Simulation summary

[PBEsol on HSE06 geometries] 4H-SiC, substitutional palladium impurity at the silicon site (PdSi), 4H polytype, charge -1, spin 3/2, on the hexagonal site of Si, about C3v symmetry, nucleus: Si with 4 C at 1.83 to 1.90 Å, 3.09 Å from the atom with the most spin, mean of 6 alike (remark: the isotropic part lacks core polarization): ²⁹Si isotropic hyperfine coupling constant = -1.24 MHz, anisotropic ²⁹Si hyperfine constant b (A∥ = a + 2b) = -0.27 MHz